{"formula": "w-aluminum nitride", "case": "calcium-calcium pair (Ca_Al–Ca_Al)", "xc": "HSE06", "binding energy ((Ca_Al–Ca_Al)^{••} from Ca_Al^{•} + Ca_Al^{•}, > 0 is attractive) [eV]": -0.11, "binding energy ((Ca_Al–Ca_Al)^{•} from Ca_Al^{×} + Ca_Al^{•}, > 0 is attractive) [eV]": 0.26, "binding energy ((Ca_Al–Ca_Al)^{×} from Ca_Al^{×} + Ca_Al^{×}, > 0 is attractive) [eV]": 0.17, "binding energy ((Ca_Al–Ca_Al)′ from Ca_Al′ + Ca_Al^{×}, > 0 is attractive) [eV]": 0.19, "binding energy ((Ca_Al–Ca_Al)′′ from Ca_Al′ + Ca_Al′, > 0 is attractive) [eV]": -0.64}